Calculations on sulfur-site selenium (site 4 of 5) in ZrMo3S5Te3 (No. 156) (1/20 substitution) with LDA (remark: doubtful: it includes the strain energy of another functional's geometry) yield a substitution energy of 0.74 eV. Calculations on sulfur-site iodine (site 2 of 3) in a sheet of MoVS3Se (16.7% I doping) with PBEsol (remark: doubtful) yield a work function of 5.81 eV.